Simulation summary

- amorphous SiO2 with 4.1 OH per nm², band of the twist of CH2 bonded to C and N (mixed with the wag of CH2 bonded to C and N; the higher in wavenumber of 2 such; one mode per cell) at the reacting site before the step (O)2Hf(NEtMe)2* + H2O → (O)2Hf(NEtMe)(OH)* + HNEtMe (earlier: Hf(NEtMe)4 binds at O-H and loses NEtMe as HNEtMe, then the grafted group loses NEtMe as HNEtMe to another O-H), 1.5 nm² cell: PBEsol (remark: such values missed their lab check in r2SCAN+rVV10; one small patch, and a learned potential made the glass) harmonic frequency ω 1289 cm-1
- clean Rh(111), gain peak (mostly the scissor of CH2 bonded to C and Rh) in the infrared difference spectrum (after less before, reacting groups only, field normal to the surface, 20 cm-1 line width) of the step ZnEt2 → ZnEt* + Et*, computational cell 1.0 nm² in area: r²SCAN+rVV10 (remark: such values missed their lab check in r2SCAN+rVV10; the product may have lower forms) harmonic frequency ω 1419 cm-1
- 4H-silicon carbide, complex of the silicon vacancy and a carbon-on-silicon antisite, 4H polytype, charge -2, Cs symmetry, local vibrational mode: the highest of 4 found about its light atoms, mostly of atoms other than the defect's C, in a phonon gap: HSE06 at r²SCAN's lattice (remark: its lab check passed, but had no case like this; the ground state's spin is unsure; further local modes may be missing) harmonic frequency ω 729 cm-1
- bare Mo(110), band of the C-H stretch of CH bonded to two C and two Mo (4 modes per cell) at the reacting site before the step C5H5* → C5H4* + H* (earlier: Cp is adsorbed alone), 1.1 nm² cell: r²SCAN+rVV10 (remark: such values missed their lab check in r2SCAN+rVV10) intensity-weighted band centre (harmonic) 3125 cm-1, anharmonic wavenumber estimated from a Morse potential 2992 cm-1, harmonic wavenumber ν̃ of the deuterated analogue (D instead of H) 2305 cm-1
- clean Ru(0001), band of the Ru-O stretch of O bonded to Mo and Ru (the lower in wavenumber of 2 such; one mode per cell) at the reacting site before the step MoO2Cl* → MoO2* + Cl* (earlier: MoO2Cl2 dissociates at its bond to Cl), computational cell 1.0 nm² in area: PBEsol (remark: such values missed their lab check in r2SCAN+rVV10) harmonic frequency ω 400 cm-1
- clean Al(111), band of the Al-Si stretch of Si bonded to Al and three C (mixed with the motion of the slab's own bonds; one mode per cell) at the reacting site after the step SiMe3(NMe2) → SiMe3* + NMe2*, computational cell 1.1 nm² in area: rev-vdW-DF2 (remark: such values missed their lab check in r2SCAN+rVV10; the product may have lower forms) harmonic frequency ω 319 cm-1
- gallium nitride, complex of interstitial nitrogen and a tin-for-gallium substitution, charge 0, C1 but nearly Cs symmetry, local vibrational mode: the 3rd highest of 4, in a phonon gap: RPBE at r²SCAN's lattice (remark: its lab check passed, but had no case like this) harmonic frequency ω 495 cm-1
- beta-silicon nitride, complex of a silicon-on-nitrogen antisite and a magnesium-for-silicon substitution, charge -1, C1 symmetry, local vibrational mode: the 6th highest of 6, mostly of atoms other than the defect's Mg, in a phonon gap: r²SCAN (remark: its lab check passed, but had no case like this; the structure may be metastable in r2SCAN) harmonic frequency ω 808 cm-1
- hydroxylated α-Al2O3(0001), with 15.3 bridging OH per nm², band of the bend of OH bonded to two Al (mixed with the symmetric N-C stretch of CH3 bonded to N; rock of CH3 bonded to N; the higher in wavenumber of 2 such; one mode per cell) at the reacting site after the step O-H* + SiMe2(NMe2)2 → O-SiMe2(NMe2)* + HNMe2, 1.4 nm² cell: rev-vdW-DF2 (remark: such values missed their lab check in r2SCAN+rVV10; the product may have lower forms) harmonic frequency ω 1001 cm-1
- HfO₂ (amorphous, surface OH: 6.7 nm⁻²), band of the Hf-Cl stretch of Cl bonded to Hf (mixed with the antisymmetric Hf-O stretch of OH bonded to two Hf; one mode per cell) at the reacting site after the step O-H* + HfCl4 → O-HfCl3* + HCl, computational cell 1.2 nm² in area: PBEsol (remark: such values missed their lab check in r2SCAN+rVV10; one small patch, and a learned potential made the glass; the product may have lower forms; less sure, as it couples to atoms that were held) harmonic frequency ω 370 cm-1
- Si(100)-(2×1) with the dangling bond of each dimer atom saturated by H, band of the antisymmetric N-C stretch of CH3 bonded to N (2 modes per cell) at the reacting site after the step Si-H* + HfCp(NMe2)3 → Si-Hf(C5H5)(NMe2)2* + HNMe2, computational cell 1.2 nm² in area: r²SCAN+rVV10 (remark: the product may have lower forms) intensity-weighted band centre (harmonic) 1172 cm-1
- monoclinic zirconia, complex of a silicon-for-zirconium substitution and a hafnium-for-zirconium substitution, charge 0, C1 symmetry, local vibrational mode: the highest of 3, mainly a stretch of O-Si: HSE06 at r²SCAN's lattice (remark: its lab check passed, but had no case like this; the structure may be metastable in r2SCAN) harmonic frequency ω 919 cm-1